## chalcopyrite ZnSiAs$_{2}$, carriers: electrons, per-atom: 0.05
r2SCAN results
r2SCAN superconducting transition temperature at a doping of 0.05 electrons per atom: 1.0 K
superconducting T$_{c}$ from an anisotropic r2SCAN calculation with 0.05 extra electrons/atom: 1.1 K
r2SCAN electron-phonon coupling constant λ at a doping of 0.05 electrons per atom: 0.44
Allen-Dynes logarithmic average frequency ω$_{ln}$ for n-type doping of 0.05 carriers per atom, calculated with r2SCAN: 16.1 meV